Simulation summary

At the SOGGA level, a neutral nickel vacancy defect (VNi) in IrRhNiAl$_{3}$ in P3m1 (36-atom simulation cell, with respect to the elemental phases) shows a defect formation energy of 0.94 eV.